First-principles data

formula & case & functional & remark & result \\
\hline
I/Ni(111) adlayer system with atomic I & supercell area of 0.85 nm² & RPBE//rev-vdW-DF2 & not checked against measurements & mean formation energy per adsorbate (1.2 per nm², against I2(g)) -1.50 eV; mean formation energy per adsorbate (2.4 per nm², against I2(g)) -1.47 eV; mean formation energy per adsorbate (3.5 per nm², against I2(g)) -1.45 eV; mean formation energy per adsorbate (4.7 per nm², against I2(g)) -1.44 eV; mean formation energy per adsorbate (5.9 per nm², against I2(g)) -1.18 eV; mean formation energy per adsorbate (7.1 per nm², against I2(g)) -0.94 eV \\
H-adsorbed δ-Ni2Si(100) (Ni termination, axis order b < a < c) & supercell area of 1.05 nm² & rev-vdW-DF2 & not checked against measurements; the surface itself rearranges; at best metastable in rev-vdW-DF2 & mean formation energy per adsorbate (23.9 per nm², against H2(g)) 0.12 eV \\
CN adlayer on the Si-terminated RhSi(011) surface (MnP-type structure, axes b < a < c) & supercell area of 1.58 nm² & rev-vdW-DF2 & not checked against measurements; the surface itself rearranges; at best metastable in rev-vdW-DF2 & mean formation energy per adsorbate (11.4 per nm², against CH4(g), NH3(g) and H2(g)) 3.09 eV \\
an adlayer of CH3O on Si-terminated TiSi(210) (axes b < c < a) & 0.97 nm² cell & r2SCAN+rVV10//rev-vdW-DF2 & not checked against measurements & mean formation energy per adsorbate (1.0 per nm², against CH4(g), H2O(g) and H2(g)) -0.02 eV; mean formation energy per adsorbate (2.1 per nm², against CH4(g), H2O(g) and H2(g)) -0.03 eV; mean formation energy per adsorbate (3.1 per nm², against CH4(g), H2O(g) and H2(g)) 0.00 eV; mean formation energy per adsorbate (4.1 per nm², against CH4(g), H2O(g) and H2(g)) 0.01 eV; mean formation energy per adsorbate (6.2 per nm², against CH4(g), H2O(g) and H2(g)) 0.07 eV; mean formation energy per adsorbate (8.2 per nm², against CH4(g), H2O(g) and H2(g)) 0.19 eV \\
Al(CH3) overlayer on W(110) & supercell area of 1.14 nm² & rev-vdW-DF2 & not checked against measurements; lies above a mixture of thinner and denser layers in rev-vdW-DF2 & mean formation energy per adsorbate (3.5 per nm², against Al(s), CH4(g) and H2(g)) -0.95 eV \\
CH3CH(CH2)CH3 on NiAl(110) with mixed Al/Ni termination & supercell area of 0.94 nm² & r2SCAN+rVV10//rev-vdW-DF2 & not checked against measurements & mean formation energy per adsorbate (1.1 per nm², against CH4(g) and H2(g)) 2.78 eV; mean formation energy per adsorbate (2.1 per nm², against CH4(g) and H2(g)) 2.79 eV; mean formation energy per adsorbate (3.2 per nm², against CH4(g) and H2(g)) 2.74 eV; mean formation energy per adsorbate (4.3 per nm², against CH4(g) and H2(g)) 2.77 eV; mean formation energy per adsorbate (5.3 per nm², against CH4(g) and H2(g)) 3.13 eV \\
an adlayer of CH on Si/Ti-terminated Ti5Si3(0001) & 1.44 nm² cell & rev-vdW-DF2 & not checked against measurements; at best metastable in rev-vdW-DF2; the program warned about an electronic state & mean formation energy per adsorbate (10.4 per nm², against CH4(g) and H2(g)) 1.30 eV \\
adlayer of dmap on Cu(111) & 0.9 nm² cell, dmap: 1-dimethylamino-2-propoxide & rev-vdW-DF2 & not checked against measurements; the surface itself rearranges; at best metastable in rev-vdW-DF2; a forced packing, past saturation & mean formation energy per adsorbate (5.5 per nm², against CH4(g), H2O(g), NH3(g) and H2(g)) 5.37 eV \\
CH overlayer on Mo(111) & supercell area of 1.2 nm² & rev-vdW-DF2 & at best metastable in rev-vdW-DF2; lies above a mixture of thinner and denser layers in rev-vdW-DF2 & mean formation energy per adsorbate (6.7 per nm², against CH4(g) and H2(g)) 0.54 eV \\
adsorbed layer of CH2CHCH2 on Si-terminated NiSi2(111) & supercell area of 1.15 nm² & optB88-vdW//rev-vdW-DF2 & not checked against measurements & mean formation energy per adsorbate (0.9 per nm², against CH4(g) and H2(g)) 2.21 eV; mean formation energy per adsorbate (1.7 per nm², against CH4(g) and H2(g)) 2.27 eV; mean formation energy per adsorbate (7.8 per nm², against CH4(g) and H2(g)) 2.77 eV \\
Si-terminated tetragonal WSi2(112) with an adlayer of F atoms & supercell area of 1.24 nm² & rev-vdW-DF2 & not checked against measurements; the surface itself rearranges; may be far too high, as forms that rebuild the surface were set aside & mean formation energy per adsorbate (19.3 per nm², against F2(g)) -3.73 eV; mean formation energy per adsorbate (23.3 per nm², against F2(g)) -3.55 eV \\
adlayer of RuCp on Al-terminated RuAl(100) & supercell area of 1.07 nm² & RPBE//rev-vdW-DF2 & not checked against measurements & mean formation energy per adsorbate (0.9 per nm², against Ru(s), CH4(g) and H2(g)) 5.67 eV; mean formation energy per adsorbate (1.9 per nm², against Ru(s), CH4(g) and H2(g)) 5.71 eV; mean formation energy per adsorbate (2.8 per nm², against Ru(s), CH4(g) and H2(g)) 5.78 eV; mean formation energy per adsorbate (3.7 per nm², against Ru(s), CH4(g) and H2(g)) 6.39 eV \\
CH3O/θ-CuAl2(001), Al-terminated surface & supercell area of 1.46 nm² & optB88-vdW//rev-vdW-DF2 & not checked against measurements & mean formation energy per adsorbate (0.7 per nm², against CH4(g), H2O(g) and H2(g)) -0.58 eV; mean formation energy per adsorbate (2.7 per nm², against CH4(g), H2O(g) and H2(g)) -0.49 eV \\
layer of adsorbed OH on silicon-terminated TiSi2 (111) with the C54 structure (Strukturbericht) & supercell area of 1.36 nm² & r2SCAN+rVV10//rev-vdW-DF2 & not checked against measurements; the surface itself rearranges; may be far too high, as forms that rebuild the surface were set aside & mean formation energy per adsorbate (8.8 per nm², against H2O(g) and H2(g)) -1.20 eV; mean formation energy per adsorbate (11.0 per nm², against H2O(g) and H2(g)) -1.17 eV; mean formation energy per adsorbate (13.2 per nm², against H2O(g) and H2(g)) -1.16 eV \\
adsorbed layer of SiF on Si-terminated TaSi2(10-12) & supercell area of 1.53 nm² & rev-vdW-DF2 & not checked against measurements & mean formation energy per adsorbate (0.7 per nm², against HF(g), SiH4(g) and H2(g)) -1.77 eV; mean formation energy per adsorbate (2.0 per nm², against HF(g), SiH4(g) and H2(g)) -1.82 eV; mean formation energy per adsorbate (3.9 per nm², against HF(g), SiH4(g) and H2(g)) -1.79 eV; mean formation energy per adsorbate (7.9 per nm², against HF(g), SiH4(g) and H2(g)) -1.58 eV; mean formation energy per adsorbate (9.8 per nm², against HF(g), SiH4(g) and H2(g)) -1.40 eV \\
an adlayer of CHC on Ru/Si-terminated CsCl-type RuSi(110) & 0.97 nm² cell & RPBE//rev-vdW-DF2 & not checked against measurements; the surface itself rearranges & mean formation energy per adsorbate (11.3 per nm², against CH4(g) and H2(g)) 4.99 eV \\
layer of adsorbed CH3CH(CH3)O on the Al-terminated γ-TiAl(110) slab & supercell area of 1.37 nm² & optB88-vdW//rev-vdW-DF2 & not checked against measurements; the surface itself rearranges; at best metastable in rev-vdW-DF2; may be far too high, as forms that rebuild the surface were set aside & mean formation energy per adsorbate (8.8 per nm², against CH4(g), H2O(g) and H2(g)) 2.80 eV \\
H adlayer on the Al-terminated Al3Ti(110) surface & supercell area of 1.4 nm² & optB88-vdW//rev-vdW-DF2 & not checked against measurements & mean formation energy per adsorbate (15.0 per nm², against H2(g)) -0.11 eV; mean formation energy per adsorbate (17.1 per nm², against H2(g)) -0.11 eV; mean formation energy per adsorbate (21.4 per nm², against H2(g)) -0.09 eV \\
an adlayer of CHC on Ni/Si-terminated NiSi(111) & 1.16 nm² cell & RPBE//rev-vdW-DF2 & not checked against measurements; the surface itself rearranges & mean formation energy per adsorbate (2.6 per nm², against CH4(g) and H2(g)) 3.49 eV; mean formation energy per adsorbate (4.3 per nm², against CH4(g) and H2(g)) 3.66 eV; mean formation energy per adsorbate (5.2 per nm², against CH4(g) and H2(g)) 3.81 eV; mean formation energy per adsorbate (6.0 per nm², against CH4(g) and H2(g)) 3.90 eV; mean formation energy per adsorbate (6.9 per nm², against CH4(g) and H2(g)) 4.05 eV; mean formation energy per adsorbate (9.5 per nm², against CH4(g) and H2(g)) 4.34 eV \\
an adlayer of N(CH3)2 on Mo/Si-terminated tetragonal MoSi2(110) & 1.25 nm² cell & r2SCAN+rVV10//rev-vdW-DF2 & not checked against measurements; the surface itself rearranges; a forced packing, past saturation & mean formation energy per adsorbate (7.2 per nm², against CH4(g), NH3(g) and H2(g)) 2.82 eV \\
adlayer of Cp on Rh(211) & supercell area of 1.78 nm² & r2SCAN+rVV10//rev-vdW-DF2 & not checked against measurements; the slab's lower magnetic state isn't used & mean formation energy per adsorbate (0.6 per nm², against CH4(g) and H2(g)) 3.97 eV; mean formation energy per adsorbate (1.1 per nm², against CH4(g) and H2(g)) 3.99 eV; mean formation energy per adsorbate (1.7 per nm², against CH4(g) and H2(g)) 4.06 eV; mean formation energy per adsorbate (2.2 per nm², against CH4(g) and H2(g)) 4.09 eV; mean formation energy per adsorbate (2.8 per nm², against CH4(g) and H2(g)) 4.36 eV; mean formation energy per adsorbate (3.4 per nm², against CH4(g) and H2(g)) 4.52 eV \\
SiH overlayer on ScSi(010) (mixed Sc/Si termination, c < a < b) & supercell area of 1.16 nm² & RPBE//rev-vdW-DF2 & not checked against measurements & mean formation energy per adsorbate (0.9 per nm², against SiH4(g) and H2(g)) -0.56 eV; mean formation energy per adsorbate (3.4 per nm², against SiH4(g) and H2(g)) -0.32 eV; mean formation energy per adsorbate (4.3 per nm², against SiH4(g) and H2(g)) -0.16 eV; mean formation energy per adsorbate (6.9 per nm², against SiH4(g) and H2(g)) -0.05 eV; mean formation energy per adsorbate (8.6 per nm², against SiH4(g) and H2(g)) 0.00 eV; mean formation energy per adsorbate (10.3 per nm², against SiH4(g) and H2(g)) 0.05 eV \\
CHC on CoAl(110) with mixed Al/Co termination & supercell area of 0.91 nm² & optB88-vdW//rev-vdW-DF2 & not checked against measurements; at best metastable in rev-vdW-DF2 & mean formation energy per adsorbate (9.9 per nm², against CH4(g) and H2(g)) 3.48 eV \\
adlayer of atomic N on N-terminated ε-TaN(10-11) & supercell area of 1.12 nm² & RPBE//rev-vdW-DF2 & not checked against measurements; lies above a mixture of thinner and denser layers in rev-vdW-DF2 & mean formation energy per adsorbate (5.4 per nm², against N2(g)) -0.36 eV \\